Calculated properties

Compound  Symmetry  System  Functional  Remark  Result  experiment
potassium oxide  Pnma  -  optB88-vdW  -  heat of formation -1.4 eV/atom  K2O (anti-fluorite, Fm-3m): formation enthalpy = -86.4 kcal/mol (298 K)
Sc2SSe2  Immm  -  M06-SX  -  calculated VBM–CBM gap 1.5 eV  -
ordered Al0.25In0.75P0.75Sb0.25  Pm  +1.2% axial strain in the [100] direction  PET-MAD-S 1.6 (machine-learned potential)  without LO-TO splitting  highest-frequency Γ mode without LO–TO splitting 410 cm-1  -
SnSeS  I212121  -  AFQMC  -  cohesive energy of the solid 3.412 eV/atom  -
ScNi4Au  F-43m  -  PBEsol+DMFT  -  largest long-lived d-shell local moment in the paramagnetic state 0.175 Bohr magnetons; largest instantaneous d-electron local moment 1.011 Bohr magnetons; effective mass enhancement 1.701  -
HfZr2S3Se3  P3m1  -  rVV10  without LO-TO splitting  highest-frequency Γ mode without LO–TO splitting 311 cm-1  -
ordered In0.2Ga0.4Al0.4P  Imm2  lattice parameters set to InGa2Al2As5 values  HSE06  -  calculated VBM–CBM gap 2.0 eV  -
Sr4Sb2O  I4mm  -  r2SCAN  -  heat of formation -1.8 eV/atom  -
Pt2B  P63/mmc  under biaxial strain of +2.25% in the (0001) plane, other dimensions fixed  PBEsol  -  DOS within ~0.2 eV of EF 0.581 states/eV per atom; total energy per atom referenced to zero strain 19.80 meV per atom; average in-plane normal stress (+ tensile, − compressive) 10.45 GPa  -
LaPtP  P-6m2  -  r2SCAN  -  calculated density 9.520 g/cm3; mean nearest-neighbour distance 2.693 angstrom; unit-cell parameter a 4.232 angstrom; cell length c 4.104 angstrom; ⟨dNN⟩ (Pt site, 3-fold coordination) 2.444 angstrom  -
B6P2AsSb3  P3m1  -  PBEsol  -  G_VRH 100.9 GPa; E_VRH 238.3 GPa; c11 261.4 GPa; c12 63.07 GPa; c13 41.31 GPa; c33 307.8 GPa  -
ScGaCO  P63mc  -  r2SCAN  -  average volume per atom 12 Å3/atom  -
ordered In0.5Al0.5Zn  P4/mmm  -  HSE06  -  calculated VBM–CBM gap 0.0 eV  -
Rh5Zn  P4/mmm  under biaxial strain of +1.6% in the (001) plane  rVV10  -  DOS within ~0.2 eV of EF 1.452 states/eV per atom; total energy per atom referenced to zero strain 6.139 meV per atom; average in-plane normal stress (+ tensile, − compressive) 4.047 GPa  -
ordered Sr2In0.5Ga2.5Si  Imm2  -  GAM  -  calculated VBM–CBM gap 0.0 eV  -
Ta2VCo3  R-3m  -  PBEsol  -  bulk modulus 260 GPa  -
LSO  C2/c  -  SevenNet-l3i5 (machine-learned potential)  -  heat of formation -3.2 eV/atom  -
RbSbTe2  R-3m  -  PET-OMat-S (machine-learned potential)  without LO-TO splitting  highest-frequency Γ mode without LO–TO splitting 146 cm-1  -
Sr2CuPdAl6  Amm2  -  r2SCAN  -  heat of formation -0.4 eV/atom  -
ordered ZnS0.4Se0.4Te0.2  R3m  -  PBEsol  -  average volume per atom 22 Å3/atom  -
In4N2PAs  P-42m  -  PET-MAD-S 1.6 (machine-learned potential)  -  average volume per atom 21 Å3/atom  -
CuAgGa2S2Se2  P1  -  HSE06  -  calculated smallest direct gap 1.704 eV  -
LuRh2PtB  P4/mmm  -  HSE06  -  average volume per atom 14 Å3/atom  -
ordered Ga0.5Al0.5N  R3m  under biaxial strain of +2% in the (10-10) plane, other dimensions fixed  r2SCAN  -  mean nearest-neighbour distance 1.930 angstrom; shortest N–neighbor distance in the first coordination shell 1.915 angstrom; maximum first-shell N–neighbour separation r_max 1.993 angstrom  -